Task: estimate the r2SCAN+rVV10 result for K₄CuAgAs₂ [C2/m] (at a temperature of 300 K).
Answer: frequency at 50% cumulative lattice thermal conductivity 37 cm-1 and frequency at 90% cumulative lattice thermal conductivity 104 cm-1